First-principles data

| formula | symmetry | case | theory | remark | result |
|---|---|---|---|---|---|
| bare (100)-oriented copper surface | - | ordered monolayer of the thiol C18H38S (R-SH → RS* + ½ H2, R = octadecyl), 4.51 molecules/nm², 2 per cell | rev-vdW-DF2 | this kind of calculation missed its lab check; without the metal adatoms that real thiolates bind; such changes were mostly too negative | work function difference (coated minus uncoated) -1.91 eV |
| S vacancy near the h-BN/monolayer MoS$_{2}$ interface | - | 1.5 Å into the monolayer MoS2 from interface 1, total charge +1, reaction: H in the S vacancy → the vacancy + H on a nearby anion | HISS | one path at one site in one model; may include a change elsewhere in the stack; not checked against measurements | forward reaction barrier 1.79 eV; energy of the transition state relative to the final state 1.38 eV; reaction energy 0.41 eV |
| gas-phase dissociative ionization e⁻ + Te(vinyl)Cl → Te(vinyl) + Cl⁺ + 2 e⁻ | - | - | CCSD(T)//ωB97X-D3(BJ) | not checked against measurements | minimum energy thermochemically required for the reaction at 0 K 15.47 eV |
| alpha-Ti$_{2}$Be$_{17}$ | - | after r2SCAN structural relaxation | LAK | - | ρ₀λ product along a (constant mean free path approximation) 17.3 ×10⁻¹⁶ Ω m²; c-axis ρ₀λ figure of merit in the constant-mean-free-path approximation 18.1 ×10⁻¹⁶ Ω m²; ρ·λ (constant-MFP model, with ρ taken as 3/Tr σ) 17.6 ×10⁻¹⁶ Ω m² |
| gas-phase dissociative electron attachment e⁻ + dmap → (CH3)2NCH2CHCH3 + O⁻ | - | parent molecule: 1-dimethylamino-2-propoxyl radical | B2GP-PLYP-D3(BJ)//ωB97X-D3(BJ) | not checked against measurements | minimum energy thermochemically required for the reaction at 0 K 2.47 eV |
| an O vacancy near the interface of amorphous Al2O3 on amorphous InGaZn4O7 | - | 2.6 Å into the amorphous InGaZn4O7 from interface 2, at a site bonded to 3 In | HISS | one site in one model; not converged with the cell's size; a lower structure may be missing; the same calculation in HSE06 missed its lab check | U_eff = E(q+1) + E(q−1) − 2E(q) at q = +1 -0.14 eV |
| ferroelectric lithium tantalate | - | interstitial Zn ($\mathrm{Zn_{i}}$) | r2SCAN with HSE06 band edges | a lower state may be missing; the guest may have taken a host atom's site; a further charge may be stable | highest thermodynamically stable charge state 2 e |
| amorphous SiO2 with 4.1 OH per nm² | - | band of the Si-O stretch of OH bonded to Si (mixed with the bend of OH bonded to Si; one mode per cell) at the reacting site after the step O-H* + Si(nPr)Cl3 → O-Si(nPr)Cl2* + HCl, 1.5 nm² cell | PBEsol | one small patch, and a learned potential made the glass; the product may have lower forms | mean bond length ⟨r⟩ of the stretching bonds 1.637 Å |
| the gas-phase dissociative electron attachment e⁻ + Zr(NH2)2(NMe2) → Zr(NH2)(NMe2)⁻ + NH2 | - | - | r2SCAN-D4//ωB97X-D3(BJ) | not checked against measurements | minimum energy thermochemically required for the reaction at 0 K 4.00 eV |
| β-phase ZrF$_{4}$($\bar{1}$11) | - | reaction Zr(Me2amd)* + 3 F* → Zr vacancy + ZrF3(Me2amd)(g) (Me2amd = N,N'-dimethylacetamidinate) at a top Zr atom (originally bonded to 6 F), surface unit cell of 1.80 nm² | rev-vdW-DF2//r2SCAN+rVV10 | not checked against measurements | desorption energy of the volatile etch product 2.46 eV |
| Fd-3m Si_(1−x)C_x with x = 1.56% (7.7×10²⁰ substitutional C atoms per cm³) | - | without spin-orbit coupling, periodic arrangement of neutral dopant atoms, undoped bulk r2SCAN cell dimensions | r2SCAN | not checked against measurements | conduction band velocity normalized to the undoped band's at the level one electron per dopant would reach (corrected for the dopant array's band folding) 0.95; unfolded conduction band (CB) weight at the Fermi level for an electron density equal to the dopant density 88 %; projection of the conduction band onto C atoms at the Fermi energy for one electron per dopant atom 2.8 %; site-projected conduction-band weight (replaced atom, before doping, at the level reached with one electron per dopant) 1.6 % |
| cyclo[CCCH$_{2}$CHCCCHCH]* → cyclo[CCCHCHCCCHCH]* + H* on Al/Ir-terminated IrAl(110) | - | - | RPBE//rev-vdW-DF2 | - | forward activation barrier from the adsorbed reactant 1.18 eV |
| underdense amorphous InGaZnO$_{4}$ of density 4.75 g/cm³ | - | metal atom (of those within 4 Å) whose 1s level changes most at an O vacancy (charge +2) | LAK on r2SCAN geometries | such values missed their lab check; a learned potential made the glass; some sites include a lasting rearrangement of the glass | upper end of the range of unsigned ⁷¹Ga quadrupole couplings C_Q at 8 such gallium sites 60.1 MHz; SD (1σ) of absolute ⁷¹Ga C_Q values (8 Ga sites) 19.8 MHz |
| β-Si$_{3}$N$_{4}$(0001) covered with NH$_{2}$ (6.0 nm⁻²) and NH (6.0 nm⁻²) | - | band of the scissor of NH2 bonded to Si (6 modes per cell) at the reacting site after the step N-H* + MoF6 → N-MoF5* + HF, 1.5 nm² supercell | r2SCAN+rVV10 | not checked against measurements; the product may have lower forms | I$_{IR}$ per cell (E ⊥ surface) 150 km/mol |
| wurtzite gallium nitride | P6$_{3}$mc, hexagonal | substitutional Si on the N site ($\mathrm{Si_{N}}$) | r2SCAN | - | shortest Si–N separation, defect charge +5 1.88 Å; Δr(Si) from the lattice site, q = +5 1.17 Å; shortest Si–Ga separation, defect charge +2 2.31 Å; Δr(Si) from the lattice site, q = +2 0.13 Å; shortest Si–Ga separation, defect charge +1 2.23 Å; Δr(Si) from the lattice site, q = +1 0.10 Å |
| zinc-blende ZnSe | F$\bar{4}$3m, cubic | substitutional Sn on the Zn site ($\mathrm{Sn_{Zn}}$), 1E20 defects/cc, defect charge +2, free-carrier scattering off | HSE06 (partly with r2SCAN force constants) + T-matrix and Boltzmann transport | the same calculation in r2SCAN missed its lab check on dopants that give free carriers; the defect's scattering is probably a little low; the change in the bonds probably reaches beyond the atoms calculated | average phonon-defect scattering rate at 0.5 THz due to force-constant changes only 0.026 ns⁻¹; average phonon-defect scattering rate at 1 THz due to force-constant changes only 0.50 ns⁻¹; average phonon-defect scattering rate at 1.5 THz due to force-constant changes only 6.0 ns⁻¹; average phonon-defect scattering rate at 2 THz due to force-constant changes only 56 ns⁻¹; average phonon-defect scattering rate at 3 THz due to force-constant changes only 27 ns⁻¹ |